Calculations on vacancy-mediated tantalum diffusion in hexagonal osmium (P63/mmc) (substitutional on the Os site, paired with V_Os) with r2SCAN yield a Bader charge of Ta in the lowest-energy configuration of 1.54 e, a magnetic moment of Ta in the lowest-energy state of 0 μ_B, a defect relaxation volume in the ground state of -0.8 Å³ and a closest Ta-Os contact in the lowest-energy structure of 2.67 Å. With r²SCAN on r²SCAN+rVV10 geometries, we obtain for a surface Ta atom (bonded to 10 Ta, and to 2 Cl and W of the adsorbate; 0.2 Å above the adsorbate-free surface's top heavy atom) beside reacted WCl5 (split into ClW (on Ta) and 4 × Cl (on Ta)) on adsorbate-free Ta (110) facet (areal coverage of 0.81 per square nanometer) (remark: other products may be lower) a ground-state q_Bader(Ta) of 0.57 e and a final-state Bader charge of Ta, including the core-hole charge of -0.17 e. With r²SCAN on r²SCAN+rVV10 geometries, we obtain for a surface Ta atom (bonded to H and 5 N; 0.7 Å below the adsorbate-free surface's top heavy atom; one of 2 alike) beside intact adsorbed B2H6 on adsorbate-free cubic-phase TaN(100) with structural distortion (areal coverage of 0.65 per square nanometer) (remark: the thin slab distorts; the surface is metastable, as it has a lower form; at best metastable, as a reacted form is lower) a ground-state q_Bader(Ta) of 1.77 e and a final-state Bader charge of Ta, including the core-hole charge of 1.27 e. With r²SCAN on r²SCAN+rVV10 geometries, we obtain for a Ta atom (in Cl4Ta; bonded to 4 Cl, and to O and F of the surface) of reacted TaCl5 (split into Cl4Ta (on F, O and Zn) and Cl (on Zn)) on fluorinated wurtzite ZnO(10-10) with 11.9 F per nm² (areal coverage of 0.75 per square nanometer) (remark: the surface is metastable, as it has a lower form; other products may be lower; less sure, as electrons probably drifted into a level that the hole pulls down) a final-state Bader charge of Ta, including the core-hole charge of 2.43 e and a ΔN_Bader of the adsorbate (core-hole state minus ground state, overestimates charge transfer) of 0.59.